Computed values

TiO$_{2}$:Al,Mo (rutile, 2 Al_Ti + 1 Mo_Ti in 8 f.u.) (stress-free orthorhombic cell (Imm2), most stable ordering examined) was studied in r2SCAN+rVV10 (remark: not checked against measurements), where its fraction of O character at the top of the valence band equals 0.98, its normalized projection of the CBM onto Mo atoms equals 0.59, its normalized projection of the CBM onto O atoms equals 0.23 and its normalized projection of the CBM onto Ti atoms equals 0.17.
Within rev-vdW-DF2, 2L ZrSe$_{2}$ with antiparallel AbC-AcB stacking order (notation starts at the bottom, capitals mark anions, subject to a perpendicular field D/ε0, positive when directed upward, structure kept fixed, step is the potential change from the lower vacuum to the upper, net of the bare applied-field drop) (remark: not checked against measurements) is found to have a potential step at an applied field of 2 V/nm of 2221.9 mV.
The point defect Ge$_{Mg}$ in rock-salt MgO (1×10²⁰ cm⁻³ of defects in the +2 charge state, neglecting phonon-carrier scattering) was studied in HSE06 (partly with r2SCAN force constants) + T-matrix and Boltzmann transport (remark: the same calculation in r2SCAN missed its lab check on dopants that give free carriers), where its phonon thermal conductivity at room temperature with the defect's mass mismatch but unchanged force constants equals 46.3 W m-1 K-1.
Within r2SCAN ΔSCF, an O atom (neighbours Ga at 1.78 Å (which has 4 O), In at 1.98 Å (4 O); 3.89 Å from the defect) at an O vacancy (charge +2; the missing O was bonded to 3 In and 1 Zn; nearest metals In at 2.2 Å, In at 2.4 Å, In at 2.8 Å, In at 3.3 Å and Zn at 3.5 Å) in low-density a-InGaZnO$_{4}$ model with ρ = 5.53 g·cm⁻³ (remark: not checked against measurements; a learned potential made the glass; includes a lasting rearrangement of the glass; without the cell's charged background, about 0.2 eV higher per unit of positive charge) is found to have an O 1s BE shift vs. mean O BE of the defect-free film of -0.76 eV.
WC-type ZrTe (r2SCAN-relaxed structure) was studied in LAK (remark: its Fermi surface is small, so slight doping could change this greatly), where its product of bulk resistivity and electron mean free path for current along a, with constant mean free path equals 180 ×10⁻¹⁶ Ω m², its c-axis ρ₀λ figure of merit in the constant-mean-free-path approximation equals 126 ×10⁻¹⁶ Ω m² and its ratio λ/⟨σ⟩ of mean free path to direction-averaged conductivity (constant λ) equals 158 ×10⁻¹⁶ Ω m².
Within PBEsol on rescaled r2SCAN geometries, interstitial O in IrAl (Pm-3m) (under 1 bar of O2, if no compound forms) (remark: not checked against measurements; the real crystal is probably full of vacancies, unlike this ideal one) is found to have a log₁₀ solubility of O (O/host atomic ratio) at 100 °C of -16.0, a log₁₀ solubility of O (O/host atomic ratio) at 400 °C of -10.7 and a log₁₀ solubility of O (O/host atomic ratio) at 800 °C of -8.2.
Within r2SCAN ΔSCF on r2SCAN+rVV10 geometries, an F atom (bonded to P; accepting 2 H bonds from O; one of 4 alike) of intact adsorbed PF5 on hydroxylated α-Al2O3(0001), with 15.3 bridging OH per nm² (coverage 0.73 per nm²) (remark: its lab check passed, but had no case like this; at best metastable, as a reacted form is lower; a bond of the surface opens) is found to have a F 1s binding energy (referenced to the vacuum level of the adsorbate-free surface, calibrated to one measured line) of 690.89 eV.
AlMe2Cl adsorbed on fluorinated wurtzite ZnO(10-10), with 11.9 F per nm² (intact molecule, surface coverage 0.75 nm^-2) was studied in RPBE-D3//r2SCAN+rVV10 (remark: not checked against measurements; the surface is metastable, as it has a lower form; at best metastable, as a reacted form is lower in r2SCAN+rVV10; a bond of the surface opens), where its adsorption energy relative to half a free dimethylaluminium chloride molecule, [AlMe2Cl]2 equals -0.99 eV.
An O atom (in C4H12HfO4; bonded to C and Hf; O-C 1.40 Å, O-Hf 1.92 Å; one of 2 alike) of reacted Hf(OMe)4 (inserted into a surface Ge-Si bond) on H-terminated Si$_{0.5}$Ge$_{0.5}$(100)-(2×1) (one H per dimer atom) (areal coverage of 0.82 per square nanometer) was studied in r2SCAN ΔSCF on r2SCAN+rVV10 geometries (remark: its lab check passed, but had no case like this; one random arrangement of the alloy; other products may be lower), where its O 1s binding energy (referenced to the vacuum level of the adsorbate-free surface, calibrated to one measured line) equals 536.48 eV.
Within ωB97X-D3(BJ), gaseous Zn(allyl)Cl⁺ (doublet, cation of: (allyl)chlorozinc) is found to have a zero-point energy E$_{ZP}$ of 1.920 eV.
Within transition-state theory on rev-vdW-DF2//r2SCAN+rVV10, the reaction O-H* + MoOCl4 → O-MoCl4(OH)* on methylated amorphous SiO2 (a model of SiOCH), with 2.8 Si-CH3 and 1.4 OH per nm² (1.45 nm² cell, gas at 10 Pa) (remark: this method missed its lab check on sticking probabilities; one patch of a glass that a learned potential made; the product can fall back, so it assumes a further step that takes 1 s; the slab may have a lower form; with estimated vibrations) is found to have a log10 of the site-normalised net rate (s⁻¹) at 150 °C, parallel reactions not considered of -14.5, a log10 of the site-normalised net rate (s⁻¹) at 250 °C, parallel reactions not considered of -14.4, a log10 of the site-normalised net rate (s⁻¹) at 350 °C, parallel reactions not considered of -14.3 and a log10 of the site-normalised net rate (s⁻¹) at 450 °C, parallel reactions not considered of -14.3.
Within r2SCAN, cubic C (Fd-3m) (compressive loading in the [111] direction, uniaxial stress state) is found to have a [1-10] lateral strain at a longitudinal compressive strain of 29% of 9.0 % and a [1-10] lateral strain at a longitudinal compressive strain of 30% of 11.7 %.
Within HSE06, the point defect Cu$_{Hf}$ in monoclinic HfO$_{2}$ (P2$_{1}$/c) (lowest-energy configuration for each charge state) (remark: not checked against measurements) is found to have a change in defect formation energy at -1.5% volumetric strain under hydrostatic deformation, charge state -3, Fermi level at the VBM of 182 meV, a change in defect formation energy at +1.5% volumetric strain under hydrostatic deformation, charge state -3, Fermi level at the VBM of -160 meV, a strain-induced shift in formation energy under -2% in-plane biaxial strain on (001), q = -3, E$_{F}$ = E$_{VBM}$ of 502 meV, a strain-induced shift in formation energy under +2% in-plane biaxial strain on (001), q = -3, E$_{F}$ = E$_{VBM}$ of -441 meV, a formation energy change ΔE$_{form}$ at the VBM for defect charge -3 (uniaxial stress ∥ [100], -1% strain) of 153 meV and a formation energy change ΔE$_{form}$ at the VBM for defect charge -3 (uniaxial stress ∥ [100], +1% strain) of -162 meV.
an uncharged 180° domain wall in an NbOI2-type monolayer of NbOBr2 (at +4% strain along the metal-oxygen chain axis with the other axis held, started within a pair of chains, two walls per 4 cells) was studied in PBEsol (remark: not checked against measurements; the wall may be at a saddle, and functionals differ widely), where its σ$_{DW}$ (negative if stripe domains are more stable) equals 2.58 meV/Å, its wall width (from the steepest gradient between rows) equals 3.0 Å and its peak polar displacement between the walls normalised to that of the uniformly polarised layer equals 1.
Within r2SCAN-D4//ωB97X-D3(BJ), the gas-phase dissociative electron attachment e⁻ + SnCp(OH) → Sn(OH)⁻ + Cp (remark: not checked against measurements) is found to have a thermochemical onset at 0 K of 1.64 eV.
a neutral Cl atom interacting with a neutral Mo atom in vacuum (head-on impact, CM-frame energies, lowest electronic state obtained) was studied in scalar-relativistic MP2 (remark: not checked against measurements), where its internuclear separation at closest approach for E = 1 eV equals 1.730 Å, its internuclear separation at closest approach for E = 3 eV equals 1.663 Å, its internuclear separation at closest approach for E = 10 eV equals 1.509 Å, its internuclear separation at closest approach for E = 30 eV equals 1.296 Å, its internuclear separation at closest approach for E = 100 eV equals 1.030 Å and its internuclear separation at closest approach for E = 300 eV equals 0.796 Å.